Simulation summary

(dimethylamino)trimethylsilane adsorbed on a-SiO2 (4.1 OH/nm²) (lateral cell area: 1.45 nm²) was studied in transition-state theory on r2SCAN+rVV10 (remark: not checked against measurements; one patch of a glass that a learned potential made; the slab has a lower form), where its Arrhenius activation energy for molecular desorption (250 °C) equals 1.00 eV, its log10 of the frequency factor for molecular desorption in s⁻¹ at 250 °C equals 18.4, its decadic logarithm of the molecular desorption rate constant in s⁻¹ at 150 °C equals 6.5, its decadic logarithm of the molecular desorption rate constant in s⁻¹ at 250 °C equals 8.8, its decadic logarithm of the molecular desorption rate constant in s⁻¹ at 350 °C equals 10.3 and its decadic logarithm of the molecular desorption rate constant in s⁻¹ at 450 °C equals 11.4.